[r2SCAN] alpha-Al2O3 (R-3c, no. 167), H at an interstitial site adjacent to a Si-for-Al substitution, spin state with total moment 1 μB for defect charge +1 and 0 μB for defect charge 0, metastable form of the defect at charge +1 (remark: one charge is never the lowest (negative U); such values missed their lab check): photoluminescence linewidth at 0 K for recombination of a valence-band hole with the defect in charge state 0 = 0.81 eV
[r2SCAN] 4H-SiC (P63mc), N on C's site next to interstitial N, on the quasi-cubic site of C, net spin 0 μB at charge +2 and 1 μB at charge +1 (remark: the pair isn't bound at some charges; such values missed their lab check): 0 K emission peak width (FWHM) for capture of a CBM electron by the +2 charge state = 0.45 eV
[HISS] HfO2 (Pca2_1, no. 29), C-for-O substitution, O site type: 4 × Hf at mean 2.18 Å, spin polarization 0 μB at q = +2 and 1 μB at q = +1, metastable minimum used for q = +2 (remark: such values missed their lab check): 0 K emission peak width (FWHM) for capture of a CBM electron by the +2 charge state = 0.57 eV, photoluminescence linewidth at 0 K for recombination of a valence-band hole with the defect in charge state +1 = 0.56 eV
[HISS] diamond cubic Si (Fd-3m, no. 227), N at an interstitial site adjacent to As on a lattice site, total magnetic moment 0 μB for q = +2 and 1 μB for q = +1 (remark: one charge is never the lowest (negative U); the pair isn't bound at some charges; such values missed their lab check): 0 K emission peak width (FWHM) for capture of a CBM electron by the +2 charge state = 0.07 eV, photoluminescence linewidth at 0 K for recombination of a valence-band hole with the defect in charge state +1 = 0.16 eV